[HSE] Ta4Sr2Pb5BaO18 (P-6): calculated band gap = 3.59 eV
[PET-OMat-S+D3(BJ) (machine-learned potential)] Al2PSb (Pmc21), +1% biaxial strain in the (001) plane: total energy per atom referenced to zero strain = 2.256 meV per atom, average of the two in-plane principal stresses (tension taken as positive) = 1.464 GPa
[r²SCAN] ScMg4Sr (F-43m), +2.4% uniaxial strain along [110], other dimensions held (remark: without LO-TO splitting): highest phonon wavenumber at q = 0 (without LO–TO splitting) = 312 cm⁻¹
[HSE] CoV3Hf2 (R-3m), +2% uniaxial strain along [11-20]: atomic volume = 15.5 Å³/atom